{"compound": "monoclinic CaCoF₅", "space_group": "C2/c", "method": "r2SCAN+U", "total magnetic moment per atom [μ_B/atom]": 0.0}
{"compound": "Y2Ga", "space_group": "Pmmn", "method": "r2SCAN", "total magnetic moment per atom [μ_B/atom]": 0.3}
{"compound": "orthorhombic Fe₂MgZr₆", "space_group": "Immm", "method": "r2SCAN", "total magnetic moment per atom [μ_B/atom]": 0.0}
{"compound": "monoclinic AcAg₃F₈", "space_group": "Cm", "method": "r2SCAN", "total magnetic moment per atom [μ_B/atom]": 0.0}
{"compound": "rhombohedral La₆O₁₂Pt", "space_group": "R3̄", "method": "r2SCAN", "total magnetic moment per atom [μ_B/atom]": 0.1}
{"compound": "orthorhombic AcFe₂O₈Sr₃", "space_group": "Amm2", "method": "r2SCAN+U", "total magnetic moment per atom [μ_B/atom]": 0.0}
{"compound": "orthorhombic Ge₂La₃Ni", "space_group": "Pnma", "method": "r2SCAN", "total magnetic moment per atom [μ_B/atom]": 0.2}
{"compound": "Gd3Bi5O12", "space_group": "I-43m", "method": "r2SCAN", "total magnetic moment per atom [μ_B/atom]": 0.3}
{"compound": "ScCrNi4", "space_group": "F-43m", "method": "r2SCAN", "total magnetic moment per atom [μ_B/atom]": 0.9}
{"compound": "tetragonal MnNi₉Ta₂", "space_group": "P4/mmm", "method": "r2SCAN", "total magnetic moment per atom [μ_B/atom]": 0.0}
{"compound": "orthorhombic Cr₂MnO₈Pt", "space_group": "Cmmm", "method": "r2SCAN+U", "total magnetic moment per atom [μ_B/atom]": 0.1}
{"compound": "tetragonal CCoMgRh₂", "space_group": "P4/mmm", "method": "r2SCAN", "total magnetic moment per atom [μ_B/atom]": 0.0}
{"compound": "tetragonal MnSi₂TiY₂", "space_group": "P4̄m2", "method": "r2SCAN", "total magnetic moment per atom [μ_B/atom]": 0.1}
{"compound": "triclinic CsF₈HgPd₂", "space_group": "P1̄", "method": "r2SCAN", "total magnetic moment per atom [μ_B/atom]": 0.1}
{"compound": "orthorhombic AmCdCsPo₃", "space_group": "Cmcm", "method": "r2SCAN+rVV10", "total magnetic moment per atom [μ_B/atom]": 0.0}
{"compound": "rhombohedral Mn₂NiPtSb₂", "space_group": "R3m", "method": "r2SCAN", "total magnetic moment per atom [μ_B/atom]": 1.4}